NiMoO3 (space group P1) was studied in r2SCAN+U, where its volume per atom equals 11 Å3/atom.
La2CuSiN4 (space group P4mm, no. 99) was studied in r2SCAN, where its net spin moment equals 0.0 Bohr magnetons per atom.
Within r2SCAN, Ba3Cu2O5 (space group P4/mmm, no. 123) is found to have a largest site-resolved magnetic moment of 0.46 μ_B, a magnetic polarization J of 0.00 T and an energy advantage of parallel spin alignment over the best alternative arrangement of -33 meV per magnetic atom.
Within r2SCAN+rVV10, TbInSiO5 (space group P-1, no. 2) is found to have a crystallographic density Dx of 6.44 g/cm^3 and a signed distance to the hull of all other phases (positive above) of 9 meV per atom.